Computed values

Q: What does HSE06 give for Y2HgO4 (space group C2/m)?
A: The volume is 14.8 Å³/atom.

Task: estimate the a learned potential (on structures that it relaxed and DFT didn't) result for Ni2NbBO6 (space group Pnma) (ion: Cu, by: interstitial, directions: 1).
Answer: migration barrier for interstitial Cu along the easiest path, by a learned potential 0.927 eV